Simulation summary

| formula | symmetry | theory | energy of formation [eV per atom] |
|---|---|---|---|
| Li2CrTe2 | P-4m2 | PET-OMat-S (machine-learned potential) | -0.55 |
| CdPbTe2 | Cm, no. 8 | PET-OMAD-S (machine-learned potential) | -0.31 |